{"formula": "C49 TiSi2", "case": "phosphorus dissolved at low concentration", "xc": "r2SCAN", "remark": "it replaces Si", "solution energy at the solubility limit [eV]": 0.91, "volume change [Å³ per solute atom]": -1.1}
{"formula": "Ag2CoF6", "sg": "#136", "xc": "r²SCAN+U", "cell volume per atom [Å^3/atom]": 13.9}
{"formula": "FeTe", "sg": "#67", "case": "(001) surface plane, outermost layer Te, subsurface 2 Fe", "xc": "r²SCAN+rVV10", "surface formation energy [J/m^2]": 0.18}
{"formula": "marcasite FeTe2", "sg": "#58", "case": "(100) surface plane, outermost layer half a plane of Fe, subsurface Te, from the bulk band edges", "xc": "r2SCAN", "CBM depth below vacuum [eV]": 4.00}